When ZrCo2NiGe4 in Pm, no. 6 (at the lattice parameters of ZrPt2NiGe4) is calculated with RPBE, the average DOS within approximately ±0.2 eV of the Fermi level is 0.604 states/eV per atom.

When alpha-quartz SiO2 (+2.25% axial strain along [0001] at fixed cross-section) is calculated with DFT-PBEsol, the static k value is 5. In experiments on unstrained SiO2 (quartz, P3121), the static permittivity is 4.5 (approximate).